First-principles data

We ran r²SCAN+SOC on Re3P4 (#12) (r2SCAN-relaxed structure, b < c < a) and found that its resistivity × mean free path (constant MFP, based on direction-averaged conductivity) is 20.5 ×10⁻¹⁶ Ω m².